Computed values

TiTaNbMo [Imm2] / r2SCAN / NN Nb–Mo separation 2.67 Å / NN Ti–Mo separation 2.71 Å / NN Ta–Mo separation 2.82 Å
Ti5V7 [P-3m1, no. 164] / r2SCAN / nearest-neighbour V–V distance 2.43 Å / NN Ti–V separation 2.63 Å / nearest-neighbour Ti–Ti distance 2.96 Å
Ca2InGe2 [P4/mbm, no. 127] / r2SCAN / nearest-neighbour Ge–Ge distance 2.52 Å / NN In–Ge separation 2.89 Å / NN Ca–Ge separation 3.08 Å
V2IrPd [P4/mmm, no. 123] / r2SCAN / NN V–Ir separation 2.68 Å / NN V–Pd separation 2.68 Å